Calculated properties

Calculations on a Zn atom (neighbours O at 1.90, 2.02, 2.04 and 2.32 Å; H at 1.78 Å; nearest metal Zn at 2.93 Å; 1.78 Å from the defect) at an O vacancy holding two H (charge +1; as two H on metals; the missing O was bonded to 2 In, 1 Ga and 1 Zn; nearest metals Ga at 2.1 Å, In at 2.2 Å, Zn at 2.3 Å, In at 2.5 Å and Zn at 3.2 Å) in am-InGaZnO4 with HSE06 on r2SCAN geometries (remark: a learned potential made the glass; the structure isn't a minimum in HSE06; the isotropic part lacks core polarization; this form is never the stable one in HSE06) yield an isotropic ⁶⁷Zn hyperfine coupling of -33.0 MHz, a principal ⁶⁷Zn hyperfine value (smallest in size) of -18.3 MHz, a principal ⁶⁷Zn hyperfine value (middle in size) of -35.9 MHz and a principal ⁶⁷Zn hyperfine value (largest in size) of -44.9 MHz.

Calculations on a Si atom (in H2ISi; bonded to 2 H and I, and to O of the surface) of the adsorbed product of the step O-H* + SiH2I2 → O-SiH2I* + HI on α-cristobalite SiO2 (101) with silanol number αOH = 4.9 nm⁻² (single silanols) (at a coverage of 0.61/nm²) with PBEsol ΔSCF on r2SCAN+rVV10 geometries (remark: its lab check passed, but had no case like this; the product may have lower forms) yield a core-level Si 2p3/2 binding energy (from the vacuum level of the adsorbate-free surface, calibrated to one measured line) of 107.72 eV and a core-level Si 2p3/2 binding-energy shift (relative to the substrate's own line) of -0.68 eV.